the reaction O2* → 2 O* on Ir(111) precovered with 2.9 CH2CHCH2 per nm², 1.03 nm² cell
functional: harmonic transition-state theory on rev-vdW-DF2
remark: this method missed its lab check on clean surfaces' barriers; any barrier to entering the layer is left out
base-10 logarithm of the reaction probability per incident gas molecule at 300 °C, if not blocked by the layer: 0.0

SiO2/relaxed Si0.5Ge0.5(001), O atom (bonded to 2 Si at 1.59 to 1.66 Å with an angle of 134°; 3.4 Å from the defect's centre; 1.5 Å into the amorphous SiO2 from the interface) at a Ge dangling bond (backed by two Si and one Ge) (charge -1; 0.3 Å into the Si0.5Ge0.5 from the interface) in a stack
functional: HSE06 ΔSCF
remark: atoms' shifts narrowly missed their lab check; one small model of the interface; the alloy is an ordered stand-in
O 1s BE shift vs. the same atom without the defect: -0.79 eV

reaction H2O* + I* → HI* + OH* on the Al/Sc-terminated Al3Sc(111) surface
functional: r2SCAN+rVV10//rev-vdW-DF2
remark: not checked against measurements
reaction energy for separately adsorbed reactants and products: 0.71 eV

zinc blende GaN with Sc on 58.3% of the cation sites, stress-free, one quasi-random Sc28Ga20N48 cell
functional: r2SCAN+rVV10
mean net Bader charge of Ga: 1.60 e
mean net Bader charge of Sc: 1.87 e
mean net Bader charge of N: -1.76 e

amorphous In-Ga-Zn oxide (In:Ga:Zn = 5:1:6), Zn atom (bonded to 4 O; 3.81 Å from the defect) at an O vacancy holding one H (charge -1; as H on metal; the missing O was bonded to 4 In; nearest metals In at 1.7 Å, In at 2.2 Å, In at 2.3 Å, In at 2.6 Å and In at 3.7 Å)
functional: HSE06 on r2SCAN geometries
remark: such values missed their lab check; a learned potential made the glass; it may ionize in a larger cell; metals trap two of the electrons, and in HSE06 such forms are almost never as stable as charge +1
⁶⁷Zn quadrupole coupling constant (C_Q): -20.5 MHz

C (Fd-3m), (100) surface, 19.6 Å slab, relaxed in the 1×1 cell, cut between atomic planes 0.89 Å apart, for the outermost C atom
functional: r2SCAN meta-GGA
outward displacement from the ideal bulk position: -0.08 Å
in-plane displacement from the bulk position: 0.00 Å
QTAIM atomic charge: -0.05 e
nearest-neighbor C-C distance: 1.474 Å
local magnetic moment: 0.31 μ_B

film of HfO2 on SiO2-covered Si(001), O atom (bonded to 2 Si at 1.61 to 1.64 Å with an angle of 125°; 2.4 Å into the amorphous SiO2 from the SiO2/HfO2 interface nearest the channel's lower face) in a stack
functional: r2SCAN ΔSCF on HSE06 geometries
remark: atoms' shifts narrowly missed their lab check; one small model of the interface
ΔBE(O 1s) vs. the interior mean of the a-SiO2 on the channel's top surface: -0.25 eV

gas-phase reaction In(SiH3)Cl2 → In(SiH3)Cl + Cl
functional: a collision-limit estimate on PBE0-D3(BJ)
remark: not checked against measurements
upper-limit estimate of log10(k∞ / s⁻¹) at T = 200 °C: -23.9
upper-limit estimate of log10(k∞ / s⁻¹) at T = 300 °C: -16.6
upper-limit estimate of log10(k∞ / s⁻¹) at T = 400 °C: -11.5

fluorinated bixbyite In2O3(111), with 3.4 F per nm², ligand transfer F* + HCl → Cl* + HF, which hands Cl to a top In atom (originally bonded to 3 O and 3 F), 1.78 nm² cell
functional: HSE06-D3(BJ)//r2SCAN+rVV10
remark: not checked against measurements
E_ads before reaction (negative = bound): -0.23 eV
ΔE_rxn (separated reactants → separated products): -0.57 eV
reaction energy to the adsorbed products, referenced to the separated reactants, excluding desorption: -1.58 eV
desorption energy (E_des) of the gas-phase product: 1.00 eV

cubic PbCa3 (Pm-3m, cubic), r²SCAN geometry
functional: r2SCAN with spin–orbit coupling + Boltzmann transport with a constant mean free path
remark: the same calculation in r2SCAN missed its lab check; its Fermi surface is small, so slight doping could change this greatly; it has a gap, or nearly one, in some functional, so may be no metal; the lattice has imaginary phonons at 295 K in one or more functionals
apparent charge-carrier density from the modulus of the mean Hall constant at 295 K: 0.410 ×10²² cm⁻³
Hall mobility per nanometre of carrier mean free path (T = 295 K): 0.868 cm² V⁻¹ s⁻¹

NH2/NH-terminated amorphous Si3N4 (4.3 NH2/nm², 4.3 NH/nm²), tricarbonyl(trimethylenemethane)ruthenium adsorbed on a full inhibitor layer of benzoic acid (bound by PhCOOH + NH2* → C7H5O2* + NH3; 4.3 per nm²), less one molecule per cell,, 1.16 nm² supercell
functional: rev-vdW-DF2//r2SCAN+rVV10
remark: not checked against measurements; one patch of a glass that a learned potential made; the slab has a lower form
molecular adsorption energy (negative if bound): -0.48 eV

OH-covered amorphous HfO2 (6.7 nm⁻²) at a HCl coverage of 1.7 nm⁻², 1.20 nm² surface cell
functional: HSE06//r2SCAN+rVV10
remark: one patch of a glass that a learned potential made
modification-induced vacuum level shift, measured against the potential deep inside the slab: 0.50 eV

reactant complex of the gas-phase ligand exchange Ru(C2H5)Cp(CO)2 + AlH3 → RuH(C2H5)(CO)2 + AlH2Cp, 2S+1 = 1
functional: ωB97X-D3(BJ)
Al–C distance (bond formed in the reaction): 3.09 Å
Mayer bond order of the Al–C bond formed in the reaction: 0.08

surface reaction PFO_ads → PO_ads + F_ads on single-crystal Ru(0001)
functional: harmonic transition-state theory on RPBE//rev-vdW-DF2
lg(k_fwd/s⁻¹) at 200 °C: 5.2
lg(k_fwd/s⁻¹) at 300 °C: 6.7
lg(k_fwd/s⁻¹) at 400 °C: 7.7
log10 of the reverse rate constant in s⁻¹ at 300 °C, per site at unit coverages: 7.1

clean TiN(100), reaction Hf(OiPr)4 → Hf(OiPr)3* + OiPr* (Hf(OiPr)4 = tetraisopropoxohafnium), 1.78 nm² supercell
functional: r2SCAN+rVV10
QTAIM charge of the reacting Ti atom at the transition state: 1.75 e
QTAIM charge of the reacting N atom at the transition state: -1.87 e
QTAIM charge of the reacting Hf atom at the transition state: 2.27 e
QTAIM charge of the reacting O atom at the transition state: -1.22 e

amorphous SiO2 with 4.1 OH per nm², reaction C4H11O3Si* + H* → Si(nBu)(OH)3 at a full inhibitor layer of butyltrihydroxysilane (bound by Si(nBu)(OH)3 + H* → SiC4H11O2* + H2O; 2.8 per nm²), 1.45 nm² cell
functional: transition-state theory on optB88-vdW//r2SCAN+rVV10
remark: r2SCAN+rVV10 missed its lab check on layers' densities and losses; a higher saddle may lie on the way; one patch of a glass that a learned potential made; the saddle covers only part of the step; the slab has a lower form
lg(r_net / s⁻¹) per site, competing pathways excluded, T = 150 °C: -14.8
lg(r_net / s⁻¹) per site, competing pathways excluded, T = 250 °C: -8.0
lg(r_net / s⁻¹) per site, competing pathways excluded, T = 350 °C: -3.4
lg(r_net / s⁻¹) per site, competing pathways excluded, T = 450 °C: -0.1

isolated neutral Sn–Sn atom pair, b = 0 trajectory on the lowest electronic state found, as a function of relative translational energy
functional: scalar-relativistic ωB97M-V
remark: not checked against measurements
minimum internuclear distance at a collision energy of 1000 eV: 0.729 Å
minimum internuclear distance at a collision energy of 3000 eV: 0.527 Å

[W(OH)2(H2O)4]²⁺(aq), octahedral, spin multiplicity 3
functional: B3LYP-D4/C-PCM with 12 explicit outer waters
average W–OH bond length: 1.926 Å
mean W–O(water) bond distance: 2.150 Å
mean H-bond count with outer waters (solute as donor): 9.5
mean H-bond count with outer waters (solute as acceptor): 1.5

the aqueous cleavage of the Si-N bond of Si(NH2)2F-NHSiH3 (a cluster model of silicon nitride) by F⁻, 4 further explicit waters, etchant at 1 mol/L, associative path
functional: LC-ωPBE-D3(BJ)/SMD//B3LYP-D4
remark: this method missed its lab check
ΔG of the reactant complex vs. separated reactants (25 °C): 23.7 kJ/mol
Gibbs free energy difference ΔG at 25 °C of transition state 1 (Si-O formation accompanied by H transfer) with respect to the sum of the isolated reactants: 68.2 kJ/mol
relative Gibbs energy of intermediate 1 (adduct, 25 °C, separated reactants = 0): 45.9 kJ/mol
G_rel of the 2nd TS (2 H transfers, T = 25 °C, zero at isolated reactants): 54.8 kJ/mol
ΔG of the second intermediate vs. separated reactants (adduct, 25 °C): -25.1 kJ/mol
Gibbs energy of the third activated complex (Si-F bond forming) minus the summed Gibbs energies of the individual reactants at 25 °C: 47.3 kJ/mol

clean W(110), reaction Hf(NMe2)4 → C8H23HfN4* + H* (by C-H scission; Hf(NMe2)4 = tetrakis(dimethylamido)hafnium) at a full inhibitor layer of butanal (bound by butanal → C4H7O* + ½ H2; 4.0 per nm²), 1.48 nm² surface unit cell, gas-phase pressure of 10 Pa
functional: transition-state theory on rev-vdW-DF2//r2SCAN+rVV10
remark: not checked against measurements; a product has no bond to the surface, and might desorb; an unconfirmed saddle; with estimated vibrations
log10(k_rev/s⁻¹) at 250 °C: 5.2

α-germanium, substitutional Mo (Mo_Ge), neutral charge state, spin magnetic moment 2 μB
functional: HSE06 hybrid DFT
remark: from a small supercell, whose images affect the defect strongly
isotropic on-site force constant of Mo: 13.2 eV/Å²

wurtzite aluminum nitride (P6_3mc, hexagonal), substitutional Be on the Al site (Be_Al), most favourable atomic arrangement for each defect charge
functional: HSE06 hybrid DFT
remark: not checked against measurements
defect relaxation volume in charge state -1 at EF = E_VBM: -4.0 Å3
relaxation volume for q = -1, EF at the CBM: -11.0 Å3
slope of defect formation energy vs. (001) biaxial tensile strain, charge state -1, Fermi level at VBM: -26 meV/%
first derivative of the defect formation energy with respect to tensile strain, [100] uniaxial stress, q = -1, Fermi level pinned at the top of the valence band: -9 meV/%

amorphous InGaZnO4 (cooled at 270 K/ps), O atom (bonded to 2 In, 1 Ga and 1 Zn; 3.73 Å from the defect) at interstitial H (charge +1; as a hydroxyl; nearest metals Ga at 2.3 Å, Zn at 2.5 Å, Zn at 2.6 Å, Ga at 2.6 Å and Zn at 2.8 Å)
functional: LAK on r2SCAN geometries
remark: such values missed their lab check; a learned potential made the glass; includes a lasting rearrangement of the glass
C_Q(¹⁷O): 2.82 MHz

C2H2 + O → CHC + OH reaction with all species adsorbed on Ni(111)
functional: optB88-vdW//rev-vdW-DF2
remark: not checked against measurements
reaction energy for separately adsorbed reactants and products: 0.52 eV